DFT results

r2SCAN+U gives Ca2BiMnO6 (space group Cmc21) (at 600 K) a phonon thermal conductivity along the a axis of 1.2 W m-1 K-1, a b-direction phonon thermal conductivity k_ph of 0.72 W m-1 K-1 and a c-axis lattice thermal conductivity of 1.8 W m-1 K-1.

DFT-r2SCAN predicts that lanthanum molybdenum oxide (La2MoO6) (space group P21/c) (at 300 K) has a phonon thermal conductivity along the a axis of 1.6 W m-1 K-1, a b-direction phonon thermal conductivity k_ph of 1.8 W m-1 K-1 and a c-axis lattice thermal conductivity of 1.4 W m-1 K-1.